Task: estimate the LC-ωPBE result for Ge dangling bond back-bonded to two Ge and one O near the Al2O3/Ge(001) interface (0.9 Å into the Ge from interface 1, the upper (001) face of Ge against Al2O3, total charge 0, reaction: Ge• + HCl → Ge-Cl + H) (remark: one path at one site in one model; the released atom ends up bonded, not free; not checked against measurements).
Answer: activation energy of the forward reaction 0.33 eV, reverse activation energy 1.23 eV and total-energy change from initial to final state -0.90 eV

Task: estimate the r2SCAN+rVV10 result for a regular Al-O bond near the Al2O3/4H-SiC(0001) interface (1.3 Å into the amorphous Al2O3 from interface 1, the Si face, (0001), of 4H-SiC against Al2O3, total charge 0, reaction: Al-O + H2 → Al-H + H-O) (remark: one path at one site in one model; the bonds that change differ from those named; not checked against measurements).
Answer: activation energy of the forward reaction 1.21 eV, reverse activation energy 0.34 eV and total-energy change from initial to final state 0.86 eV

Task: estimate the RPBE result for a regular Si-Si bond near the SiO2/Si0.75Ge0.25(001) interface with Si0.75Ge0.25 strained to Si (1.5 Å into the Si0.75Ge0.25 from interface 1, total charge 0, reaction: Si-Si + HF → Si-F + H-Si) (remark: one path at one site in one model; not checked against measurements).
Answer: activation energy of the forward reaction 0.07 eV, reverse activation energy 1.64 eV and total-energy change from initial to final state -1.57 eV

Q: What does r2SCAN+rVV10 give for a Si dangling bond (backed by three O) near the interface of SiO2 on Si(001) (3.1 Å into the amorphous SiO2 from interface 1, total charge 0, reaction: Si-F + H2O → Si-OH + HF) (remark: one path at one site in one model; not checked against measurements)?
A: The activation energy of the forward reaction is 1.45 eV, the reverse activation energy is 1.03 eV and the total-energy change from initial to final state is 0.42 eV.

Q: What does r2SCAN+rVV10 give for a Si dangling bond (backed by three N) near the interface of Si3N4 on the polar faces of Al0.25Ga0.75N (1.0 Å into the amorphous Si3N4 from interface 2, the N face, (000-1), of Al0.25Ga0.75N against Si3N4, total charge 0, reaction: Si-H + H′2 → Si-H′ + HH′) (remark: one path at one site in one model; not checked against measurements)?
A: The activation energy of the forward reaction is 1.72 eV, the reverse activation energy is 2.43 eV and the total-energy change from initial to final state is -0.71 eV.

Task: estimate the r2SCAN meta-GGA result for the Si dangling bond with one Ge, one O and one Si neighbour near the interface of HfO2/SiO2 on (001)-oriented Si0.75Ge0.25 strained to Si (0.6 Å into the Si0.75Ge0.25 from interface 1, the upper (001) face of Si0.75Ge0.25 against SiO2, total charge -1, reaction: Si-H + H in a bond of the channel → bare Si + H2) (remark: one path at one site in one model; the bonds that change differ from those named; only one step of a longer route, starting from an intermediate; the same calculation in HSE06 missed its lab check).
Answer: activation energy of the forward reaction 1.12 eV, reverse activation energy 0.75 eV and total-energy change from initial to final state 0.37 eV

Q: What does HSE06 hybrid DFT give for an interfacial Ge dangling bond (Si₂Ge back-bonds) at SiO2 on unstrained Si0.25Ge0.75(001) (0.9 Å into the Si0.25Ge0.75 from interface 1, total charge 0, reaction: Ge• + HF → Ge-F + H) (remark: one path at one site in one model; the released atom ends up bonded, not free; an end point may not be fully relaxed; not checked against measurements)?
A: The activation energy of the forward reaction is 1.33 eV.

Q: What does r2SCAN meta-GGA give for ordinary Zr–O bond in the vicinity of the interface of amorphous ZrO2 on amorphous Al2O3 (1.3 Å into the amorphous ZrO2 from interface 1, total charge 0, reaction: Zr-O + H2 → Zr-H + H-O) (remark: one path at one site in one model; not checked against measurements)?
A: The activation energy of the forward reaction is 0.38 eV, the reverse activation energy is 0.76 eV and the total-energy change from initial to final state is -0.38 eV.

Q: What does r2SCAN meta-GGA give for an O vacancy close to the o-Hf0.5Zr0.5O2(100)/a-SiO2 heterointerface (0.6 Å into the amorphous SiO2 from interface 1, total charge +2, reaction: H in the O vacancy + H on a nearby anion → the vacancy + H2) (remark: one path at one site in one model; more than one step, with one saddle converged; not checked against measurements)?
A: The activation energy of the forward reaction is 2.18 eV.

Q: What does r2SCAN meta-GGA give for a Si dangling bond (backed by three Si) near the interface of HfSiO4 on Si(001) (0.5 Å into the Si from interface 2, the lower (001) face of Si against HfSiO4, total charge 0, reaction: Si• + HCl → Si-Cl + H) (remark: one path at one site in one model; a route with other bond changes is lower; the released atom ends up bonded, not free; not checked against measurements)?
A: The activation energy of the forward reaction is 0.53 eV and the reverse activation energy is 1.86 eV.

Task: estimate the r2SCAN+rVV10 result for a regular As-As bond near the interface of Al2O3 on As-terminated GaAs(001) (1.5 Å into the GaAs from interface 2, the lower As-terminated (001) face of GaAs against Al2O3, total charge 0, reaction: As-As + H2O → As-OH + H-As) (remark: one path at one site in one model; may include a change elsewhere in the stack; more than one step, with one saddle converged; not checked against measurements).
Answer: activation energy of the forward reaction 2.59 eV and reverse activation energy 1.45 eV

Task: estimate the RPBE result for an intact Si-O bond near the Al2O3/Si interface on the (001) face (0.0 Å into the Si from interface 1, the upper (001) face of Si against Al2O3, total charge 0, reaction: Si-O + HF → Si-F + H-O) (remark: one path at one site in one model; not checked against measurements).
Answer: activation energy of the forward reaction 2.17 eV, reverse activation energy 0.83 eV and total-energy change from initial to final state 1.35 eV